Calculated properties

crystal; symmetry; system; theory; remark; result
Al3Nb; I4/mmm, no. 139; point defect H_i, Al3Ti-type structure; DFT (r2SCAN); not checked against measurements; "relative formation energy of H (most stable site = 0) under extreme Al-rich conditions, at which a native defect forms at no energy cost 0.30 eV; relative formation energy of H (most stable site = 0) under extreme Nb-rich conditions, at which a native defect forms at no energy cost 0.00 eV; formation energy relative to the most stable H site, at the midpoint of the chemical potential range 0.00 eV"
RhSi; Pnma, no. 62; (001) face, outer planes as cut: Si/Si/Rh/Rh at depths of 0.0/0.7/1.7/2.3 Å, axes: 5.6 × 3.1 × 6.4 Å; optB88-vdW//rev-vdW-DF2; not checked against measurements; workfunction 4.88 eV
underdense amorphous InGaZnO4 of density 5.53 g/cm³; -; "O atom (neighbours Ga at 1.89 Å (which has 4 O), Ga at 1.90 Å (4 O), Ga at 1.97 Å (4 O); 3.83 Å from the defect) at an O vacancy (charge +2; the missing O was bonded to 2 In and 1 Ga; nearest metals In at 2.5 Å, Ga at 3.0 Å, In at 3.0 Å, Zn at 3.1 Å and In at 3.3 Å)"; HSE06 ΔSCF on r2SCAN geometries; "not checked against measurements; a learned potential made the glass; without the cell's charged background, about 0.2 eV higher per unit of positive charge"; oxygen 1s core-level binding energy minus its mean value in the film without defects 0.64 eV
NTa2; P-3m1, no. 164; H randomly substituted for N, 18% of N sites, equivalent to 6.1 per 100 total lattice sites, no thermal vibrations, isotropic average; r2SCAN + Kubo-Greenwood on PBEsol geometries; not checked against measurements; "electrical resistivity in the T → 0 limit 76.0 μΩ cm; residual electrical resistivity normalized by defect concentration 13 μΩ cm per % of sites"
β-Ga2O3; C2/m; interstitial Fe, in the lowest form on its migration path; DFT (r2SCAN); "a rival form or path lies close; not checked against measurements"; "ΔV_rel (q = +2, EF = EV) 15.9 Å³; ΔV_rel (q = +2, EF = EC) 30.4 Å³"
the reaction CH2C(CH)C(CH2)CH2* → CH2C(C)C(CH2)CH2* + H* on Al-terminated RuAl(100); -; -; rev-vdW-DF2; -; "C-H separation at the saddle point for the dissociating bond 1.48 Å; imaginary frequency of the transition state (magnitude, rigid slab) 765 cm^-1; net QTAIM charge on the adsorbate in the transition state -2.62 e; change in forward activation energy on including zero-point energy -0.16 eV"
the aqueous equilibrium [Ru(NH3)2(H2O)4]³⁺ ⇌ [Ru(NH3)2(OH)(H2O)3]²⁺ + H⁺; -; -; ωB97M-V/SMD//B3LYP-D4 with 12 explicit outer waters; "this method missed its lab check; the method's mean absolute error on like measurements is 1.6 log units"; "dissociation constant (pKa, 25 °C) 2.1; ΔG°_rxn(25 °C) 12.0 kJ/mol"
the aqueous cleavage of the Ge-H bond of Ge(SiH3)2(OH)-H (a cluster model of SiGe) by HF2⁻; -; 3 further explicit waters, etchant at 1 mol/L, an alternative to the lowest path found, associative path; LC-ωPBE-D3(BJ)/SMD//B3LYP-D4; "this method missed its lab check; rough, as a constrained structure stands in for a saddle; ωB97M-V's barriers for Ge and SiGe are far above those from measured etch rates"; free energy of activation ΔG_act (25 °C, max. rise from reactants or any prior minimum) 121.4 kJ/mol
gas-phase dissociative ionization e⁻ + AlH2(NEtMe2) → AlH2⁺ + NEtMe2 + 2 e⁻; -; -; B2GP-PLYP-D3(BJ)//ωB97X-D3(BJ); not checked against measurements; thermodynamic energy threshold E_thr at 0 K 8.23 eV
gaseous GeCl; -; name: chlorogermylidyne radical; B2GP-PLYP-D3(BJ)//ωB97X-D3(BJ); not checked against measurements; "vertical ionization potential 7.44 eV; adiabatic ionization energy 7.34 eV; EA (vertical) 1.07 eV; adiabatic electron affinity EA_ad 1.24 eV; anion VDE 1.38 eV"
free-standing (0001) film of 6 cation layers cut from layered hexagonal (P63/mmc) GaN; -; Miller indices referred to a 3.3 × 3.3 × 4.7 Å cell, clean surface; LDA on r2SCAN+rVV10 geometries; not checked against measurements; "surface energy (mean of both faces) 0.53 J m-2; energy difference ΔE relative to the bulk P63mc wurtzite polymorph 591.1 meV per cation; energy of the crystal that it was cut from relative to the bulk wurtzite (P63mc) phase 486.9 meV per cation; absolute vacuum-level difference between the two surfaces 0.01 eV"
reaction Al(Me-amd)(CH3)* → Al(Me-amd)* + CH3* on Rh(111); -; Me-amd: N,N'-dimethylacetamidinate; harmonic transition-state theory on optB88-vdW//rev-vdW-DF2; "the same calculation in rev-vdW-DF2 missed its lab check on barriers; no saddle, as the path falls straight to the products"; "log10 k_fwd (s⁻¹) at 200 °C 8.2; log10 k_fwd (s⁻¹) at 300 °C 9.5; log10 k_fwd (s⁻¹) at 400 °C 10.4; lg(k_rev/s⁻¹) at 300 °C, site-normalised, unit coverages 10.4"
TiCuGe; Pnma; r2SCAN structure, axes b < a < c; PBEsol + Boltzmann transport with a constant mean free path; the same calculation in r2SCAN missed its lab check; "ordinary Hall effect (OHE) coefficient in a weak a-axis magnetic field at 295 K (negative for electrons) 1.20 ×10⁻¹⁰ m³/C; 295 K ordinary Hall coeff. (low field, B along b, − for electrons, + for holes) 4.82 ×10⁻¹⁰ m³/C; low-field ordinary Hall coefficient RH at 295 K for B ∥ c 1.19 ×10⁻¹⁰ m³/C; 295 K ordinary Hall coeff. (low field, avg. over directions, − for electrons, + for holes) 2.40 ×10⁻¹⁰ m³/C"
N_O in amorphous In-Zn oxide (In:Zn = 1:5); -; mean across sites; DFT (r2SCAN); "a learned potential made the glass; not checked against measurements, and a related check on crystals missed; a single hole may be bound too weakly"; "(+/0) thermodynamic transition level below the conduction band edge 0.47 eV; (0/-) thermodynamic transition level below the conduction band edge 0.29 eV; (+/0) thermodynamic transition level above the valence band edge 0.47 eV; (0/-) thermodynamic transition level above the valence band edge 0.65 eV"
Hg2Rh; P4/mmm, no. 123; at the r2SCAN equilibrium geometry; DFT (r2SCAN); -; "ρ₀λ product along a (constant mean free path approximation) 14.4 ×10⁻¹⁶ Ω m²; ρ₀λ product along c (constant mean free path approximation) 18.7 ×10⁻¹⁶ Ω m²; ρλ product (constant mean free path, from the direction-averaged conductivity) 15.6 ×10⁻¹⁶ Ω m²"
pristine Si(001)(2×1); -; "band of the wag of SiH2 bonded to Si (mixed with the wag of H bonded to two Si; one mode per cell) at the reacting site after the step Si2H6(g) → Si2H5* + H* (at the two atoms of one dimer (bare Si and bare Ge)), computational cell 2.4 nm² in area"; rev-vdW-DF2; the product may have lower forms; harmonic vibrational wavenumber ν̃ 786 cm^-1